{"formula": "Si7C", "sg": "I-42m", "xc": "DFT (PBEsol)", "lowest optical phonon frequency at Γ (imaginary shown as negative) [1/cm]": 157.0, "average lattice thermal conductivity at 300 K [W/(m·K)]": 73.79, "in-plane (⊥ c) lattice thermal conductivity at 300 K [W/(m·K)]": 77.58, "κL along the c axis at 300 K [W/(m·K)]": 66.22, "directionally averaged lattice thermal conductivity at 300 K without isotope scattering [W/(m·K)]": 77.17}
{"formula": "CrTiNa2S4", "sg": "P2/m", "case": "with the lattice vectors of Na2TiCrSe4", "xc": "DFT (PBEsol)", "electron spin polarization in an energy window around EF [%]": 97.71, "max. atomic spin moment ms [Bohr magnetons]": 3.078}
{"formula": "SnPt2Ca", "sg": "P4/mmm", "xc": "hybrid DFT (HSE06)", "calculated VBM–CBM gap [eV]": 0.00}
{"formula": "CuRu2Mo3", "sg": "P4/mmm", "xc": "DFT (LDA)", "near-Fermi-level density of states (DOS, window half-width ≈ 0.2 eV) [states/eV per atom]": 0.966}
{"formula": "NaHBrI", "sg": "Pm", "xc": "G0W0+BSE", "lowest direct exciton binding energy [eV]": 0.637, "lowest dipole-allowed exciton energy [eV]": 5.501, "RI at 589 nm (incl. excitons)": 1.828}
{"formula": "ZnAlGa2Fe8", "sg": "P-1", "xc": "PBEsol+SOC", "calculated VBM–CBM gap [eV]": 0.00}
{"formula": "Ca2OTe", "sg": "I-42d", "xc": "SevenNet-l3i5 (machine-learned potential)", "remark": "without LO-TO splitting", "highest phonon wavenumber at q = 0 (without LO–TO splitting) [1/cm]": 401}
{"formula": "Al3InO6", "sg": "Cm", "xc": "hybrid DFT (HSE06)", "unit-cell edge length a [Å]": 12.26, "b-axis length [Å]": 3.036, "unit-cell parameter c [Å]": 5.800, "density ρ [g/cm^3]": 4.605, "mean nearest-neighbour distance [Å]": 1.814, "angle β between the conventional lattice vectors a and c [deg]": 102.8}